formula & space group & system & functional & remark & result \\
\hline
inward migration of nitrogen at the Co/Si-terminated (100) surface of CoSi & - & 5.1 nitrogen adatoms per square nanometer (4 per cell), all left on the surface but the most weakly bound, which moves from its best buried site no deeper than 2.15 Å to its best site 2.15 to 4.3 Å deep & r²SCAN+rVV10 on rescaled rev-vdW-DF2 geometries & not checked against measurements; the slab may have a lower magnetic state; magnetic, but relaxed without spin; the saddle leads to a state with another adatom moved & overall classical barrier height (ZPE excluded) 2.71 eV \\
V2N (divanadium nitride) & P-31m & substitutional Bi on the vanadium site, rich limits from the elemental reference phases or the onset of spontaneous vacancy formation, neglecting secondary compound phases & optB86b-vdW on r²SCAN geometries & not checked against measurements & solution energy of Bi under V-rich conditions, relative to bulk Bi 6.47 eV; solution energy of Bi under N-rich conditions, relative to bulk Bi 4.83 eV \\
anatase TiO2 supercell of 16 formula units with 1 Sc and 1 Sb substituting for Ti & - & most favorable arrangement found, cell and ions relaxed, space group Pm, axes referred to ideal anatase, a ≤ b & LDA & the same calculation in PBEsol on the r2SCAN+rVV10 structure missed its lab check & ε_∞,aa 6.44; high-frequency dielectric constant along b 6.37; high-frequency dielectric constant along c 5.94 \\
amorphous In-Zn oxide (In:Zn = 5:1) & - & O atom (bonded to 3 In; 2.98 Å from the defect) at an O vacancy holding one H (charge +1; as H on metal; the missing O was bonded to 2 In and 2 Zn; nearest metals Zn at 1.9 Å, In at 2.2 Å, In at 2.3 Å, Zn at 2.7 Å and In at 3.8 Å) & r²SCAN & not checked against measurements; a learned potential made the glass; without the cell's charged background, about 0.2 eV higher per unit of positive charge; with the core hole its sign may differ & O 1s binding energy shift in the initial-state approximation, relative to the O mean in the pristine film -0.40 eV; initial-state ΔBE(O 1s) vs. the same atom without the defect 0.09 eV \\
CH3CH(CH3)OH* → CH3C(CH3)OH* + H* on EtCp-precovered Mo(110) (2.3 EtCp/nm²) & - & slab cell with a surface area of 1.75 nm² & harmonic transition-state theory on optB88-vdW//rev-vdW-DF2 & the same calculation in rev-vdW-DF2 missed its lab check on clean surfaces' barriers; may be too fast, as any rise to the separated fragments isn't counted & log10 k_fwd (s⁻¹) at 200 °C 0.1; log10 k_fwd (s⁻¹) at 300 °C 2.3; log10 k_fwd (s⁻¹) at 400 °C 3.8; log10 of the reactive sticking coefficient at 300 °C, neglecting site blocking by the layer -8.9 \\
Pt (platinum) & Fm-3m & free-standing 1.13 nm thick (111) film, 5 atomic layers thick, top surface covered by an ordered oxygen overlayer at 7.5 atoms nm⁻² & PBEsol & - & O height above the topmost atom of the film 1.12 Å; shortest O–Pt adsorbate–substrate distance 2.01 Å \\
amorphous oxide of Ga and Zn in the atomic ratio 5:1 & - & O atom (bonded to 3 Ga at 1.87 to 1.92 Å), melt-quench model no. 6, without defects & r²SCAN & such values missed their lab check; a learned potential made the glass & ¹⁷O quadrupole coupling constant (C_Q) 6.17 MHz; electric-field-gradient (EFG) asymmetry η 0.29 \\
clean β-Si3N4(0001) surface & - & C atom (in C2H5Ga; bonded to 2 H, C and Ga) of reacted GaEt3 (split into C2H5Ga (on N) and 2 × C2H5 (on Si)), adsorbed at a surface density of 0.67 × 10¹⁴ per cm² & HSE06 ΔSCF on r²SCAN+rVV10 geometries & its lab check passed, but had no case like this; the surface is metastable, as it has a lower form; other products may be lower & C 1s core-level binding energy (CLBE, from the surface's pre-adsorption vacuum level, aligned to one measured peak) 289.54 eV \\
4H-carborundum & - & O at an interstitial site next to the C self-interstitial, 4H polytype, charge -1, Cs symmetry, local vibrational mode: the highest of 5 found about its light atoms, mainly a stretch of C-C & RPBE at r²SCAN's lattice & - & harmonic frequency 1380 cm-1 \\
CH3 adsorbed on Si-terminated tetragonal WSi2(112) precovered with 4.8 CH3 per nm² & - & 1.24 nm² cell & RPBE//rev-vdW-DF2 & the same calculation in rev-vdW-DF2 missed its lab check on clean surfaces & E_ads (negative if bound) -0.89 eV; shift in adsorption energy vs. the clean surface (positive if weaker) 1.65 eV \\
TaC (tantalum(IV) carbide) & Fm-3m & migration of the Ir interstitial & r²SCAN & - & Bader charge of Ir in the lowest-energy configuration -1.26 e; magnetic moment of Ir in the lowest-energy state 0 μ_B; relaxation volume Ω_rel of the lowest-energy state 23.9 Å3; d_min(Ir-C) in the lowest-energy configuration 2.00 Å; d_min(Ir-Ta) in the lowest-energy configuration 2.43 Å \\
the transition state of the gas-phase ligand exchange NbBr5 + SiH(CH3)3 → NbHBr4 + SiBr(CH3)3 & - & singlet path & ωB97X-D3(BJ) & - & bond-forming Si···Br distance 2.55 Å; Mayer bond order of the incipient Si···Br bond 0.56 \\
trigonal yttrium oxide fluoride & - & substitutional Ni on the Y site, under the most favourable growth conditions for the dopant, Δμ_Ni = -1.31 eV and Δμ_Y = -8.27 eV relative to the elemental phases & r²SCAN with HSE06 band edges & an unsure finite-size correction; not checked against measurements & defect formation energy of the -3 charge state for E_F at the valence band edge 15.25 eV \\
AlP (F-43m) with Si on 3.12% of the Al sites (7.6×10²⁰ cm⁻³) & - & periodic array of neutral dopants, at the undoped r2SCAN lattice, no spin-orbit coupling & LAK on r²SCAN geometries & not checked against measurements & folding-corrected band slope dE/dk at the Fermi surface relative to the undoped band's 0.94; Bloch character of the unfolded band at the Fermi energy 89 %; Si character of the band at the Fermi surface 7.1 %; host band weight on the substitution site before doping (at the Fermi surface) 1.7 % \\
α-cristobalite SiO2(101) slab with 4.9 single Si–OH groups per square nanometer of surface & - & reaction O-AlCl2* + N2H4 → O-AlCl(NHNH2)* + HCl (co-reactant's ligand exchange; following O-H* + AlCl3 → O-AlCl2* + HCl; the grafted Al is bonded to one O and one OH of the surface), A_cell = 1.63 nm² & r²SCAN+rVV10 & the saddle covers only part of the step; charges from the smooth valence density & net Bader charge of the reacting Al at the TS 2.45 e; net Bader charge of the reacting Cl at the TS -0.72 e; net Bader charge of the reacting N at the TS -1.09 e; net Bader charge of the reacting H at the TS 0.48 e \\
ferroelectric orthorhombic hafnium dioxide & - & substitutional N on the O site, O site with Hf coordination number 3 and average bond distance 2.10 Å, supercell moment 1 μB for charge +2, 0 μB for charge +1, metastable atomic arrangement for charge +2 & HSE06 + one-dimensional multiphonon theory & from an extrapolated curve; other routes probably dominate; such values missed their lab check badly, and real capture can be far faster & σ_p(T = 300 K) for direct multiphonon capture of a hole at a defect of charge +1 1.6e-18 cm²; σ_p(T = 150 K) for direct multiphonon capture of a hole at a defect of charge +1 4.2e-19 cm²; σ_p(T = 450 K) for direct multiphonon capture of a hole at a defect of charge +1 2.6e-18 cm²; direct multiphonon hole capture coefficient at room temperature for the defect in charge state +1 9.8e-12 cm³/s; local Arrhenius activation energy of the cross-section for capturing a hole at charge +1, near 300 K 0.04 eV \\